1. amorphous InGaZnO4 with 6.9 OH per nm², surface O atom (bonded to H, Ga and In; 0.3 Å below the surface's top heavy atom; one of 2 alike): r2SCAN ΔSCF on r2SCAN+rVV10 geometries (remark: its lab check passed, but had no case like this; one small patch, and a learned potential made the glass; the surface is metastable, as it has a lower form) core-level O 1s binding energy (from the vacuum level, calibrated to one measured line) 537.20 eV, core-level O 1s binding-energy shift (relative to the substrate's own line) 2.65 eV, initial-state part of the O 1s shift (relative to the substrate's own line) 1.29 eV, final-state (screening) part of the O 1s shift (relative to the substrate's own line) 1.36 eV
2. single Ru adatom on Ni_1ML/Ru(0001) (pseudomorphic): RPBE (remark: not checked against measurements; the adatom is metastable, as it's lower once it enters or rearranges the surface; it may sink or react before it hops; it's partly embedded in the top layer; the added element's arrangement is assumed) hopping diffusion barrier in the easiest direction 0.284 eV, barrier for exchange with a surface atom 0.138 eV
3. Si, C–N complex (C<sub>i</sub>–N<sub>i</sub>), charge 0, spin 1/2, about Cs symmetry, nucleus: Si with 4 Si at 2.32 to 2.36 Å, 3.36 Å from the atom with the most spin, mean of 2 alike: PBEsol on HSE06 geometries (remark: the isotropic part lacks core polarization) isotropic ²⁹Si hyperfine coupling a -49.4 MHz, axial ²⁹Si hyperfine coupling b (A∥ = a + 2b) -3.66 MHz
4. amorphous gallium zinc oxide with an atomic Ga:Zn ratio of 5:1, O atom (bonded to 3 Ga; 3.52 Å from the defect) at an O vacancy holding two H (charge 0; as two H on metals; the missing O was bonded to 2 Ga and 2 Zn; nearest metals Zn at 1.8 Å, Ga at 2.0 Å, Ga at 2.1 Å, Zn at 2.3 Å and Ga at 3.3 Å): LAK on r2SCAN geometries (remark: such values missed their lab check; a learned potential made the glass; the sign means little, as η is near 1) quadrupole coupling C_Q of ¹⁷O -3.89 MHz
5. wz-AlN with a cation-site Gd concentration of 8.33%, (0001) layer biaxially strained by +3%, one Al<sub>44</sub>Gd<sub>4</sub>N<sub>48</sub> quasirandom cell, no configurational averaging: r2SCAN+rVV10 mean Born effective charge of Al (perpendicular to c) 2.57 e, mean Born effective charge of Al (along c) 2.75 e, mean Born effective charge of Gd (perpendicular to c) 3.13 e, mean Born effective charge of Gd (along c) 3.47 e, mean Born effective charge of N (perpendicular to c) -2.62 e, mean Born effective charge of N (along c) -2.81 e
6. amorphous multicomponent oxide with In, Ga and Zn cations in a mole ratio of 5:1:6, In atom (bonded to 5 O at 2.05 to 2.22 Å), non-defective cell, melt-quench realization 2: HSE06 on r2SCAN geometries (remark: such values missed their lab check, which had only other elements; a learned potential made the glass) quadrupole coupling C_Q of ¹¹⁵In 132 MHz
7. amorphous multicomponent oxide with In, Ga and Zn cations in a mole ratio of 1:1:4, 12 O atoms (those within 4 Å of the defect) at an O vacancy (charge 0; the missing O was bonded to 4 Zn; nearest metals Zn at 1.5 Å, Zn at 1.8 Å, Zn at 1.9 Å, Zn at 3.2 Å and Zn at 3.3 Å): DFT-r2SCAN (remark: not checked against measurements; a learned potential made the glass) mean initial-state O 1s binding-energy shift (relative to the same atoms without the defect) -0.09 eV
8. reaction Rh(acac)(CO)2* → Rh(CH3C(O)CHC(CH2)O)(CO)2* + H* on Rh(111) precovered with 23.5 B per nm², 1.57 nm² cell, acac: acetylacetonate: r2SCAN+rVV10//rev-vdW-DF2 (remark: the same calculation in rev-vdW-DF2 missed its lab check on clean surfaces' barriers; the layer has a lower arrangement that the search missed; the barrier may be too high, as the path starts above the reactants' lowest state; the surface itself rearranges; the search may have missed a lower arrangement of the layer; the slab's lower magnetic state isn't used) energy of the transition state relative to the gas-phase reactant -1.62 eV, energy of the transition state less that on the clean surface, both relative to the gas 2.00 eV
9. amorphous indium zinc oxide with an atomic In:Zn ratio of 1:5, Zn atom (with a share of the trapped electrons; neighbours O at 1.91, 1.98 and 2.00 Å; nearest metal Zn at 2.46 Å; 4.1 Å from the defect) at interstitial H (charge -1; as a hydroxyl; nearest metals Zn at 2.4 Å, Zn at 2.5 Å, Zn at 2.5 Å, Zn at 2.5 Å and Zn at 2.6 Å): HSE06 ΔSCF on r2SCAN geometries (remark: not checked against measurements; a learned potential made the glass; it may ionize in a larger cell; metals trap two of the electrons, and in HSE06 such forms are almost never as stable as charge +1; without the cell's charged background, about 0.2 eV higher per unit of positive charge) core-level Zn 2p binding-energy shift (relative to its element's mean in the defect-free film) -0.22 eV
10. cubic Sc<sub>2</sub>O<sub>3</sub> (Ia-3, No. 206), Sc vacancy (VSc), charge -3, on the Sc site with 6 O at 2.12 Å, atom: Sc with 6 O at 1.99 to 2.23 Å, 3.2 Å from the defect: HSE06 ΔSCF on r2SCAN geometries (remark: such values missed their lab check, which had only other elements) core-level Sc 2p binding-energy shift (relative to the same site in the perfect crystal) -1.04 eV, core-level Sc 2p binding-energy shift (relative to the mean over Sc's sites in the perfect crystal) -1.07 eV
11. monoclinic HfO<sub>2</sub> (P2<sub>1</sub>/c, No. 14), O vacancy (VO), 3-coordinate O site, mean O–Hf bond length 2.08 Å, spin-only moments 0 μB (charge +2) and 1 μB (charge +1): r2SCAN + one-dimensional multiphonon theory with HSE06 coupling (remark: from an extrapolated curve; other routes probably dominate; such values missed their lab check badly, and real capture can be far faster) direct multiphonon capture cross-section at 300 K (electron capture at charge +2) 3.1e-15 cm²
12. reaction SiFBrI(g) + e⁻ → SiFI⁻(g) + Br(g): r2SCAN-D4//ωB97X-D3(BJ) (remark: not checked against measurements) thermochemical threshold energy at 0 K 1.16 eV